[PET-OMat-S (machine-learned potential)] Co3Au3O8 (space group R32): wavenumber of the lowest-lying optical phonon at the Brillouin zone centre (negative if imaginary) = -116.7 cm-1
[MACE-MPA-0 (machine-learned potential)] VMnN (space group I-4m2): wavenumber of the lowest-lying optical phonon at the Brillouin zone centre (negative if imaginary) = 118.1 cm-1